According to r²SCAN+rVV10, a free-standing (111) film of 5 cation layers cut from cubic P-43m ZrO2 (with 2 × (O replaced by 2 F) on each face per 45 Å² cell) (remark: not checked against measurements; the film left that phase as it relaxed, and what it became depends on the search) has an interlayer spacing between cation layers 1 and 2 (numbered from the surface, averaged over both faces) of 3.063 angstrom and an interlayer spacing between cation layers 2 and 3 (numbered from the surface, averaged over both faces) of 3.015 angstrom.

According to r²SCAN+rVV10, a vacuum-separated HfO2 (011) slab containing 8 cation layers and constructed from the monoclinic structure (space group P21/c) (H2O adsorbed on both faces, 3 per 37 Å² on each) (remark: not checked against measurements) has an interlayer spacing between cation layers 1 and 2 (numbered from the surface, averaged over both faces) of 1.590 angstrom, an interlayer spacing between cation layers 2 and 3 (numbered from the surface, averaged over both faces) of 2.108 angstrom, an interlayer spacing between cation layers 3 and 4 (numbered from the surface, averaged over both faces) of 1.564 angstrom and an interlayer spacing between cation layers 4 and 5 (numbered from the surface, averaged over both faces) of 2.126 angstrom.

At the r²SCAN+rVV10 level, a vacuum-separated Hf0.5Zr0.5O2 (-111) slab containing 2 cation layers and constructed from the monoclinic structure (space group P21/c) (Hf and Zr planes interleaved one by one, at the film's relaxed in-plane lattice constants, as-cut reference areas, both faces bare) (remark: not checked against measurements) shows an interplanar spacing of cation planes 1 and 2, indexed from the surface with the higher vacuum energy level of 3.231 angstrom.

At the r²SCAN+rVV10 level, an isolated AlN(110) slab of 9 cation planes built from the B1 (Fm-3m) phase (without adsorbed species) (remark: not checked against measurements) shows an interlayer spacing between cation layers 1 and 2 (numbered from the surface, averaged over both faces) of 1.203 angstrom, an interlayer spacing between cation layers 2 and 3 (numbered from the surface, averaged over both faces) of 1.550 angstrom, an interlayer spacing between cation layers 3 and 4 (numbered from the surface, averaged over both faces) of 1.379 angstrom and an interlayer spacing between cation layers 4 and 5 (numbered from the surface, averaged over both faces) of 1.438 angstrom.

At the r²SCAN+rVV10 level, an unsupported slab model of β-Ga2O3(100) built from 6 cation layers of the C2/m crystal (indexed on a 12.2 × 3.0 × 5.8 Å cell, 2×1 cell, with 2 × (O replaced by 2 F) on each face per 35 Å² cell) (remark: not checked against measurements) shows an interlayer spacing between cation layers 1 and 2 (numbered from the surface, averaged over both faces) of 2.988 angstrom, an interlayer spacing between cation layers 2 and 3 (numbered from the surface, averaged over both faces) of 2.970 angstrom and an interlayer spacing between cation layers 3 and 4 (numbered from the surface, averaged over both faces) of 2.970 angstrom.

According to r²SCAN+rVV10, anatase TiO2 (001) (bulk I41/amd, free-standing slab, 6 cation layers) ((2×2) surface cell of 57 Å², 8 H2O adsorbed per side) (remark: not checked against measurements) has an interlayer spacing between cation layers 1 and 2 (numbered from the surface, averaged over both faces) of 2.369 angstrom, an interlayer spacing between cation layers 2 and 3 (numbered from the surface, averaged over both faces) of 2.378 angstrom and an interlayer spacing between cation layers 3 and 4 (numbered from the surface, averaged over both faces) of 2.387 angstrom.

At the r²SCAN+rVV10 level, an isolated MgO(110) slab of 10 cation planes built from the B1 (Fm-3m) phase ((2×2) surface cell of 50 Å², 1 NH3 adsorbed per side) (remark: not checked against measurements) shows an interlayer spacing between cation layers 1 and 2 (numbered from the surface, averaged over both faces) of 1.355 angstrom, an interlayer spacing between cation layers 2 and 3 (numbered from the surface, averaged over both faces) of 1.541 angstrom, an interlayer spacing between cation layers 3 and 4 (numbered from the surface, averaged over both faces) of 1.458 angstrom, an interlayer spacing between cation layers 4 and 5 (numbered from the surface, averaged over both faces) of 1.491 angstrom and an interlayer spacing between cation layers 5 and 6 (numbered from the surface, averaged over both faces) of 1.473 angstrom.

At the r²SCAN+rVV10 level, an isolated slab of 8 cation layers cleaved from bulk Fm-3m fluorite CeO2 parallel to (110) (each face with 2 O exchanged for NH per 42 Å²) (remark: not checked against measurements) shows an interlayer spacing between cation layers 1 and 2 (numbered from the surface, averaged over both faces) of 1.755 angstrom, an interlayer spacing between cation layers 2 and 3 (numbered from the surface, averaged over both faces) of 1.991 angstrom, an interlayer spacing between cation layers 3 and 4 (numbered from the surface, averaged over both faces) of 1.883 angstrom and an interlayer spacing between cation layers 4 and 5 (numbered from the surface, averaged over both faces) of 1.944 angstrom.